Simulation summary

crystal & space group & functional & cell volume per atom [Å3/atom] \\
\hline
PbK$_2$GeI$_6$ & Pc, no. 7 & r²SCAN & 42.7 \\
AlCdSbS & R3m, no. 160 & r2SCAN+rVV10 & 27.0 \\
Rb3MoO3F3 & R3 & r²SCAN & 19.0 \\
hexagonal GaYO$_3$ & P6$_3$cm, no. 185 & r²SCAN & 12.3 \\
AgBr$_5$Cl$_4$ & I$\bar{4}$, no. 82 & r2SCAN+rVV10 & 28.5 \\
YIrBi & F-43m & r²SCAN & 24.6 \\
NaBe2F5 & C2/c & r²SCAN & 9.2 \\
Al$_4$Ga$_5$Rb$_3$ & I$\bar{4}$m2, no. 119 & r²SCAN & 25.3 \\